* tetragonal CoCu2Ni2 (I4/mmm): DFT (r2SCAN) (remark: the magnetic order is undecided) magnetic moment 0.00 μB per atom
* diamond NV⁻ colour centre with germanium in two cap positions, strain components of +1%, +1% and 0% and an isotope fraction of 0.57% C-13: VASP (PBE) and PyCCE ¹³C isotropic hyperfine constant a at the C1 site 89.8 MHz, mean number of nuclear memory spins per centre 0.176, T2* (Ramsey) 4.25 µs, Hahn-echo T2 1.70 ms